Simulation summary

With r²SCAN, we obtain for orthorhombic Br3 Cd1 Tl1 (space group Pnma) a ΔE_f of -1.05 eV atom⁻¹. With r2SCAN+U, scaled to measurement, we obtain for monoclinic O4 Rb2 Zn3 (space group C2/c) a Mn²⁺ emission energy (r2SCAN+U) of 2.06 eV. Calculations on orthorhombic Al1 O32 Sn15 (space group Fmmm) with B3LYP yield a ΔE_f of -1.69 eV atom⁻¹. Calculations on monoclinic B2 Ca1 O6 Sr2 (space group C2/m) with r²SCAN yield a self-trapped electron level depth of 2.29 eV, a stabilization energy due to electron self-trapping of 0.43 eV and a B-site electron polaron level below the conduction band edge of 2.29 eV. With r2SCAN+rVV10, we obtain for monoclinic As1 Ni1 S3 (space group C2/m) a volume per atom of 19.3 A^3/atom. Calculations on tetragonal Cd1 O1 Sr3 (space group P4/mmm) with r2SCAN+rVV10 yield a magnetic moment of 0.00 μB/atom. With r²SCAN, we obtain for hexagonal C1 Sn1 Ta1 Ti1 (space group P63mc) an elastic shear modulus of 80 GPa and a Young modulus of 207 GPa. With r²SCAN, we obtain for a H interstitial defect in tetragonal La4 Pt4 Sr1 (space group I4/m) a difference in total cell magnetic moment (with minus without one interstitial H atom) of 0.00 Bohr magnetons.